Relaxed structures from a DFT study of these cases:
- an N vacancy with added H near the interface of Al2O3 on Al0.25Ga0.75N(0001)
- an N vacancy near the interface of Al2O3 on Al0.25Ga0.75N(0001)

They can include metastable forms and reference structures, such as a clean host or a free molecule. Learned potentials proposed many of the starting structures, and made any amorphous part.

A periodic cell (Al71Ga56H4N74O79, charge +2, net moment 1 μB), relaxed in HSE06:
284
Lattice="11.4785 0 0 -0.4415 11.47 0 -0.3357 -0.4538 23.5157" pbc="T T T"
N 3.513 0.892 0.031
N 5.591 3.178 0.046
N 2.537 3.99 0.073
N 7.873 5.479 0.077
N 0.815 10.081 0.09
N 0.374 1.67 0.221
N 8.75 2.389 0.187
N 10.983 4.763 0.164
N 4.727 6.287 0.224
N 6.94 8.583 0.188
N 6.553 0.158 0.33
N 1.754 7.07 0.285
N 10.08 7.812 0.286
N 3.96 9.324 0.268
N 9.138 10.908 0.323
Al 5.196 1.453 0.747
Ga 2.196 2.181 0.73
Ga 7.37 3.71 0.713
Ga 10.497 2.976 0.804
Ga 4.322 4.46 0.767
Ga 1.26 5.245 0.825
Ga 9.594 5.99 0.827
Ga 6.56 6.756 0.791
Ga 2.584 10.622 0.779
Ga 10.97 11.331 0.829
Al 8.302 0.699 0.896
Al 3.502 7.571 0.867
Ga 0.374 8.338 0.865
Ga 8.697 9.072 0.884
Al 5.684 9.828 0.871
N 5.181 1.393 2.684
N 2.162 2.17 2.706
N 10.525 2.963 2.74
N 7.405 3.722 2.7
N 4.317 4.486 2.724
N 6.533 6.794 2.741
N 3.406 7.559 2.748
N 2.561 10.668 2.734
N 8.254 0.673 2.77
N 1.254 5.298 2.77
N 9.623 6.01 2.772
N 0.401 8.301 2.8
N 8.741 9.08 2.803
N 5.672 9.885 2.755
N 10.957 11.367 2.765
Al 6.513 0.177 3.343
Al 3.45 0.931 3.345
Ga 5.642 3.196 3.326
Ga 0.377 1.69 3.371
Ga 8.738 2.467 3.368
Ga 2.558 3.972 3.359
Ga 10.96 4.746 3.394
Ga 7.84 5.501 3.366
Ga 4.761 6.28 3.356
Al 1.691 7.043 3.388
Ga 10.078 7.804 3.393
Ga 6.968 8.575 3.407
Ga 3.881 9.364 3.355
Ga 0.816 10.111 3.404
Ga 9.173 10.878 3.4
N 6.527 0.178 5.245
N 3.407 0.899 5.27
N 0.318 1.722 5.329
N 8.78 2.477 5.325
N 5.643 3.222 5.284
N 2.544 3.978 5.311
N 7.814 5.548 5.317
N 4.798 6.315 5.315
N 1.667 7.04 5.287
N 10.039 7.843 5.341
N 3.847 9.388 5.306
N 0.826 10.128 5.349
N 10.929 4.712 5.352
N 6.996 8.565 5.362
N 9.178 10.838 5.354
Ga 8.29 0.677 5.926
Ga 5.189 1.434 5.885
Ga 2.097 2.198 5.947
Al 10.503 2.959 5.945
Ga 7.413 3.741 5.916
Ga 4.318 4.513 5.898
Ga 9.604 6.035 5.922
Al 6.532 6.81 5.913
Ga 3.435 7.583 5.916
Ga 0.348 8.333 5.943
Al 8.739 9.089 5.942
Ga 5.639 9.869 5.916
Al 2.551 10.624 5.916
Ga -0.087 -0.081 5.97
Ga 1.225 5.26 5.955
N 5.17 1.456 7.847
N 4.255 4.506 7.843
N 6.529 6.817 7.805
N 8.756 9.111 7.843
N 2.56 10.602 7.828
N -0.058 -0.04 7.935
N 8.282 0.708 7.889
N 10.491 2.91 7.856
N 7.423 3.716 7.872
N 1.246 5.24 7.935
N 9.61 6.031 7.864
N 3.436 7.632 7.873
N 0.344 8.335 7.897
N 5.587 9.887 7.872
N 2.065 2.228 7.951
Ga 3.412 0.915 8.401
Al 8.731 2.459 8.439
Ga 5.613 3.252 8.428
Ga 4.756 6.307 8.419
Ga 6.965 8.626 8.44
Ga 6.503 0.201 8.5
Al 0.322 1.702 8.546
Al 2.559 3.984 8.494
Ga 10.893 4.729 8.473
Ga 7.839 5.537 8.466
Ga 1.679 7.078 8.496
Ga 10.058 7.805 8.516
Al 3.861 9.383 8.469
Ga 9.195 10.898 8.513
Ga 0.799 10.108 8.551
N 8.721 2.487 10.319
N 4.765 6.29 10.346
O 3.471 0.784 10.378
N 5.548 3.284 10.37
N 2.605 4.017 10.418
N 10.846 4.71 10.433
N 7.806 5.551 10.425
N 6.944 8.712 10.38
N 3.855 9.431 10.373
N 6.443 0.229 10.476
N 0.261 1.715 10.501
N 1.689 7.083 10.472
N 10.066 7.777 10.476
N 0.848 10.091 10.537
N 9.213 10.905 10.472
Ga 1.187 5.268 10.836
Ga 7.361 3.738 10.894
Al 10.39 2.962 10.986
Al 4.34 4.583 10.996
Ga 6.504 6.881 10.959
Ga 3.496 7.614 10.965
Ga 8.749 9.126 11.015
Al 5.601 9.918 10.974
Ga 8.273 0.711 11.052
Ga 5.15 1.548 11.059
Al 2.561 10.597 11.126
Ga -0.064 -0.134 11.214
Ga 2.011 2.285 11.197
Ga 9.542 6.016 11.163
Ga 0.338 8.284 11.172
H 8.306 0.791 12.593
O 0.878 5.234 12.647
O 7.215 3.377 12.721
O 6.65 7.331 12.734
O 5.383 9.921 12.719
O 4.606 2.06 12.837
O 10.244 3.073 12.815
O 4.653 4.776 12.774
O 3.901 7.525 12.77
O 9.098 8.99 12.846
O 2.629 10.851 12.911
O 9.104 6.115 13.05
O 0.24 7.978 13.123
O -0.247 10.853 13.063
Al 0.222 3.848 13.545
O 1.606 2.815 13.584
Al 5.594 3.397 13.633
Al 8.21 7.652 13.561
Al 8.614 2.872 13.728
Al 5.366 8.305 13.679
Al 3.979 6.092 13.794
Al 4.203 10.732 13.799
Al 0.782 6.469 13.883
Al 3.191 2.259 14.029
Al 10.589 9.282 13.967
Al 1.559 -0.223 14.275
O 8.62 1.308 14.631
O 2.39 6.189 14.641
O 6.991 8.572 14.74
O 5.453 0.456 14.815
O -0.241 5.133 14.787
Al 9.317 5.694 14.848
O 4.138 3.523 14.914
O 5.095 6.807 14.918
O 4.303 9.334 14.856
O 8.946 3.973 15.019
O 9.653 7.585 15.013
O 2.982 0.783 15.061
O 6.657 2.924 15.053
O 9.45 10.243 15.139
O 0.366 0.898 15.208
O 0.719 9.74 15.193
Al 10.077 0.503 15.28
Al 6.967 1.11 15.43
O 7.499 5.883 15.547
Al 7.97 9.586 15.836
Al 6.498 7.275 16.004
Al 7.42 4.17 16.142
Al 4.428 0.809 16.37
Al 2.386 6.469 16.401
O 7.196 11.036 16.394
Al 4.07 9.094 16.544
Al 4.281 3.87 16.647
Al -0.172 5.039 16.673
O 0.695 6.528 16.748
O 2.563 8.195 16.71
Al 0.434 1.704 16.797
O 9.684 5.765 16.79
Al 0.966 9.091 16.813
O 10.145 1.314 16.854
Al 9.623 7.567 16.917
O 6.102 1.376 17.035
O 7.967 8.224 16.973
O 0.342 3.436 17.11
O 5.89 4.412 17.244
O 5.317 7.983 17.226
O 3.747 2.281 17.259
O 3.183 5.165 17.275
O 3.942 10.703 17.304
O 10.755 8.87 17.355
O 8.47 3.764 17.609
Al 7.037 0.248 17.921
Al 9.274 2.309 17.997
O 1.312 1.353 18.27
O 1.546 9.809 18.414
Al 9.068 5.294 18.542
O 8.324 1.049 18.748
O 9.699 7.096 18.857
Al 5.072 7.593 18.946
Al 3.457 2.269 19.028
O 10.875 4.867 18.957
Al 0.405 3.262 19.149
Al 5.929 4.562 19.072
Al 10.273 9.233 19.052
O 5.854 10.655 19.094
Al 1.522 -0.114 19.239
O 8.669 10.042 19.211
Al 4.049 10.539 19.235
O 10.447 2.179 19.304
O 2.222 3.597 19.262
Al 2.943 5.263 19.255
O 4.67 5.912 19.27
O 1.698 6.57 19.309
O 3.728 8.714 19.273
O -0.648 10.935 19.314
O 3.395 0.504 19.486
Al 9.81 0.4 19.569
O 4.935 3.17 19.596
O 7.574 5.1 19.585
Al -0.163 6.543 19.616
Al 1.939 8.361 19.552
Al 7.102 9.602 19.735
O 6.502 8.006 19.811
O 0.113 8.373 19.958
O 1.608 -0.368 21.091
O 0.525 3.51 21.104
O 3.056 5.071 21.175
O 3.976 10.509 21.205
O 9.341 0.542 21.303
O 6.751 1.984 21.282
O 10.726 6.122 21.31
O 3.421 2.202 21.362
O 5.818 4.699 21.444
O 2.042 8.561 21.365
Al 5.289 2.863 21.5
O 8.977 3.742 21.463
O 7.251 9.675 21.498
Al 3.208 0.363 21.598
Al 7.618 5.037 21.551
O 8.016 6.831 21.604
O 4.828 7.553 21.599
O 10.033 9.159 21.602
Al 2.232 3.565 21.688
Al 0.485 9.499 21.684
Al 8.36 2.024 21.823
Al 10.622 4.364 21.819
Al 6.633 7.988 21.765
Al 4.482 5.815 21.885
Al 3.669 8.904 21.923
Al 9.647 7.396 21.97
Al 8.771 10.383 22.022
H 0.017 1.19 22.718
H 6.248 -0.312 22.822
H 1.415 6.64 22.782

A periodic cell (Al71Ga56H4N75O79), relaxed in r2SCAN:
285
Lattice="11.4785 0 0 -0.4415 11.47 0 -0.3357 -0.4538 23.5157" pbc="T T T"
N 3.495 0.893 0.019
N 5.587 3.18 0.04
N 2.534 4.007 0.093
N 10.96 4.79 0.143
N 7.854 5.495 0.069
N 0.812 10.094 0.075
N 0.363 1.687 0.203
N 8.731 2.406 0.16
N 4.719 6.293 0.22
N 6.93 8.599 0.193
N 6.541 0.166 0.319
N 1.74 7.082 0.282
N 10.048 7.844 0.328
N 3.952 9.329 0.255
N 9.124 10.936 0.322
Al 5.179 1.46 0.727
Ga 2.189 2.189 0.714
Ga 7.352 3.723 0.695
Ga 10.482 3 0.77
Ga 4.324 4.462 0.761
Ga 1.238 5.253 0.812
Ga 9.575 6.005 0.821
Ga 6.549 6.767 0.786
Ga 2.576 10.627 0.762
Ga 10.964 11.341 0.812
Al 8.287 0.722 0.882
Al 3.491 7.577 0.852
Ga 0.361 8.354 0.856
Ga 8.675 9.103 0.896
Al 5.668 9.837 0.862
N 5.171 1.388 2.674
N 2.153 2.167 2.697
N 10.515 2.964 2.717
N 7.398 3.723 2.692
N 4.314 4.484 2.725
N 6.526 6.793 2.74
N 3.397 7.554 2.738
N 5.661 9.887 2.749
N 2.553 10.663 2.726
N 8.24 0.679 2.76
N 1.242 5.297 2.763
N 9.612 6.008 2.771
N 0.394 8.298 2.797
N 8.727 9.088 2.814
N 10.949 11.366 2.754
Al 6.503 0.177 3.34
Al 3.442 0.927 3.333
Ga 5.638 3.189 3.32
Ga 2.55 3.969 3.347
Ga 3.871 9.357 3.349
Ga 0.367 1.692 3.356
Ga 8.732 2.469 3.36
Ga 10.951 4.742 3.386
Ga 7.832 5.496 3.367
Ga 4.753 6.276 3.352
Al 1.683 7.038 3.38
Ga 10.067 7.802 3.387
Ga 6.954 8.574 3.406
Ga 0.808 10.107 3.395
Ga 9.162 10.886 3.394
N 6.521 0.166 5.241
N 3.401 0.882 5.255
N 0.309 1.709 5.316
N 8.78 2.465 5.317
N 5.646 3.203 5.279
N 2.543 3.964 5.301
N 10.925 4.694 5.346
N 7.809 5.531 5.32
N 4.796 6.3 5.311
N 1.664 7.021 5.277
N 10.03 7.824 5.338
N 3.839 9.371 5.3
N 0.821 10.109 5.341
N 9.168 10.824 5.346
N 6.988 8.548 5.358
Ga 8.286 0.669 5.929
Ga 5.178 1.419 5.889
Ga 2.092 2.179 5.935
Ga 7.415 3.721 5.929
Ga 4.322 4.494 5.894
Ga 9.602 6.011 5.932
Al 6.529 6.792 5.918
Ga 3.429 7.563 5.918
Ga 0.343 8.308 5.939
Al 8.731 9.072 5.937
Ga 5.634 9.854 5.915
Al 2.546 10.609 5.912
Ga 11.384 -0.1 5.958
Al 10.5 2.945 5.952
Ga 1.219 5.242 5.954
N 5.153 1.428 7.845
N 4.273 4.474 7.833
N 6.532 6.789 7.806
N 8.748 9.078 7.832
N 2.558 10.579 7.819
N -0.065 -0.077 7.913
N 8.286 0.692 7.885
N 2.056 2.202 7.929
N 10.495 2.885 7.86
N 7.437 3.68 7.883
N 1.249 5.202 7.929
N 9.611 5.99 7.875
N 3.432 7.601 7.87
N 0.343 8.289 7.886
N 5.583 9.86 7.861
Ga 3.395 0.892 8.414
Ga 4.76 6.277 8.426
Ga 6.501 0.181 8.498
Al 0.316 1.659 8.539
Al 8.748 2.43 8.48
Ga 5.627 3.211 8.457
Al 2.576 3.952 8.472
Ga 10.902 4.696 8.516
Ga 7.833 5.505 8.494
Ga 1.678 7.03 8.511
Ga 10.05 7.773 8.517
Ga 6.957 8.601 8.455
Al 3.857 9.356 8.466
Ga 0.791 10.066 8.536
Ga 9.187 10.863 8.51
N 4.761 6.253 10.345
N 6.446 0.208 10.432
O 3.309 0.802 10.408
N 8.78 2.444 10.365
N 5.598 3.231 10.38
N 2.662 3.937 10.375
N 7.801 5.519 10.449
N 6.923 8.685 10.387
N 3.844 9.411 10.355
N 0.299 1.638 10.472
N 10.875 4.667 10.487
N 1.696 6.998 10.483
N 10.052 7.737 10.461
N 0.834 10.01 10.493
N 9.206 10.858 10.454
Ga 1.237 5.169 10.895
Ga 2.061 2.216 11.044
Ga 7.398 3.689 10.95
Al 4.39 4.523 10.999
Ga 6.488 6.856 10.997
Ga 3.496 7.586 10.973
Ga 8.735 9.085 11.022
Al 5.586 9.924 10.988
Ga 8.27 0.66 11.081
Al 10.462 2.898 11.073
Al 2.523 10.537 11.123
Ga 5.204 1.505 11.204
Ga 9.54 5.988 11.189
Ga 0.33 8.214 11.164
Ga -0.512 11.245 11.211
H 8.289 0.628 12.615
O 4.757 4.717 12.744
O 1.141 4.95 12.72
O 5.317 10.047 12.705
O 7.314 3.294 12.763
O 6.564 7.373 12.76
O 3.904 7.514 12.766
O 9.062 8.928 12.84
O 1.799 2.333 12.854
O 10.413 2.957 12.906
O 2.514 10.764 12.873
N 4.643 1.708 12.957
O 9.033 6.101 13.036
O 0.217 7.78 13.043
O -0.261 10.658 12.998
Al 8.128 7.639 13.583
Al 5.607 3.198 13.652
Al 0.576 3.496 13.667
Al 5.262 8.472 13.689
Al 8.745 2.854 13.774
Al 4.091 6.049 13.764
Al 0.879 6.319 13.807
Al 4.15 11.143 13.767
Al 10.569 9.145 13.985
Al 3.055 2.241 14.165
Al 1.168 11.022 14.198
O 2.481 6.145 14.593
O 8.725 1.293 14.658
O -0.239 5.196 14.723
Al 9.383 5.706 14.801
O 6.958 8.631 14.757
O 4.231 9.502 14.801
O 4.171 3.561 14.857
O 5.663 0.389 14.997
O 3.164 0.599 15.02
O 8.987 4.003 15.041
O 5.066 6.854 14.968
O 9.637 7.592 14.999
O 0.504 0.674 15.118
O 6.706 2.923 15.119
O 0.714 9.49 15.098
O 9.468 10.215 15.133
O 1.487 3.029 15.153
Al 10.221 0.467 15.286
Al 7.109 1.151 15.537
O 7.546 5.933 15.561
Al 7.976 9.629 15.847
Al 6.498 7.31 16.008
Al 7.471 4.2 16.156
Al 2.531 6.49 16.321
Al 4.582 0.791 16.405
Al 0.743 1.983 16.484
Al -0.062 5.138 16.521
Al 4.117 9.183 16.485
O 7.341 11.089 16.514
Al 4.33 3.907 16.578
O 0.803 6.662 16.648
O 10.406 1.526 16.689
O 2.695 8.188 16.702
Al 0.976 8.847 16.734
O 9.793 5.8 16.847
Al 9.59 7.576 16.918
O 7.962 8.257 16.986
O 3.843 2.304 17.146
O 6.208 1.437 17.155
O 5.915 4.476 17.226
O 5.352 8.066 17.228
O 3.203 5.164 17.268
O 10.752 8.844 17.321
O 0.21 3.63 17.361
O 4.027 10.724 17.379
O 8.53 3.795 17.636
Al 9.545 2.411 17.906
Al 7.17 0.334 18.016
O 1.576 1.361 18.008
O 1.547 9.74 18.327
Al 9.072 5.316 18.583
O 8.533 1.15 18.67
Al 3.301 2.241 18.827
O 9.678 7.151 18.904
Al 5.077 7.631 18.924
Al 1.583 -0.104 19.044
Al 5.891 4.57 19.046
Al 10.312 9.294 18.984
Al 0.356 3.446 19.227
Al 2.933 5.279 19.237
O 5.945 10.736 19.168
O -0.591 11.002 19.163
O 10.606 2.18 19.334
O 2.183 3.622 19.263
O 10.714 4.908 19.335
O 4.653 5.955 19.266
O 1.651 6.586 19.306
O 3.757 8.753 19.337
O 8.723 10.083 19.264
Al 4.131 10.583 19.261
O 3.42 0.522 19.491
O 4.83 3.197 19.543
Al 1.951 8.389 19.53
Al 9.916 0.481 19.571
O 7.53 5.133 19.585
Al -0.211 6.621 19.716
Al 7.153 9.604 19.733
O 6.508 8.024 19.811
O 0.109 8.454 19.974
O 1.603 -0.364 21.013
O 6.737 2.006 21.225
O 0.543 3.567 21.172
O 3.041 5.098 21.174
O 4.001 10.545 21.229
O 9.365 0.586 21.295
O 3.415 2.217 21.425
Al 5.241 2.86 21.413
O 5.793 4.694 21.43
O 10.783 6.259 21.447
O 2.047 8.566 21.36
O 8.959 3.781 21.46
Al 7.592 5.057 21.52
O 7.262 9.685 21.507
Al 3.185 0.384 21.551
O 8.015 6.85 21.614
O 4.839 7.562 21.614
O 10.035 9.207 21.645
Al 0.487 9.52 21.645
Al 2.244 3.582 21.705
Al 8.348 2.059 21.787
Al 10.609 4.449 21.77
Al 6.63 8.006 21.761
Al 4.474 5.827 21.874
Al 3.675 8.92 21.897
Al 9.623 7.467 22.018
Al 8.773 10.425 22.012
H 0.012 1.208 22.697
H 6.229 -0.311 22.809
H 1.382 6.65 22.776
